First-principles data

RPBE on rescaled r²SCAN geometries run on CV (Fm-3m, #225), O_i diffusion, at the energy minimum O displaces one C atom and sits on its lattice site (remark: not checked against measurements; run without spin, though r2SCAN would give the crystal moments; a lower path may have been missed) finished: 3D migration energy barrier E_m without zero-point correction = 3.52 eV, energy barrier to diffusion in 3D with zero-point vibrational energy from r2SCAN = 3.53 eV
PBEsol on rescaled r²SCAN geometries run on B2Ta (P6/mmm, #191), Cl_i diffusion (remark: not checked against measurements; the real crystal is probably full of vacancies, unlike this ideal one; the small cell strains the interstitial, raising its energy; the small cell strains the saddle, raising its energy) finished: 3D migration energy barrier E_m without zero-point correction = 1.16 eV, energy barrier to diffusion in 3D with zero-point vibrational energy from r2SCAN = 1.14 eV
DFT (r2SCAN) run on AlNi (Pm-3m, #221), He_i diffusion (remark: not checked against measurements) finished: 3D migration energy barrier E_m without zero-point correction = 0.05 eV, migration energy for three-dimensional diffusion including zero-point energy = 0.01 eV
RPBE on rescaled r²SCAN geometries run on NiSi (Pnma, #62), Br_i diffusion, at the energy minimum Br displaces one Si atom and sits on its lattice site (remark: not checked against measurements; the small cell strains the interstitial, raising its energy; the small cell strains the saddle, raising its energy; reaching this path from the most stable site may cost more) finished: 3D migration energy barrier E_m without zero-point correction = 2.07 eV, energy barrier to diffusion in 3D with zero-point vibrational energy from r2SCAN = 2.07 eV
PBEsol on rescaled r²SCAN geometries run on Al2Pt (Fm-3m, #225), F_i diffusion (remark: not checked against measurements; the lowest interstitial has a host atom off its site, which may take a high barrier to reach; in the undisturbed crystal it would dissolve less, bind to vacancies more strongly and perhaps move faster; an unconverged hop may be higher; reaching this path from the most stable site may cost more) finished: 3D migration energy barrier E_m without zero-point correction = 0.66 eV, energy barrier to diffusion in 3D with zero-point vibrational energy from r2SCAN = 0.65 eV
PBEsol on rescaled r²SCAN geometries run on AlNi3 (Pm-3m, #221), S_i diffusion (remark: not checked against measurements; run without spin, though r2SCAN would give the crystal moments) finished: 3D migration energy barrier E_m without zero-point correction = 1.89 eV, energy barrier to diffusion in 3D with zero-point vibrational energy from r2SCAN = 1.86 eV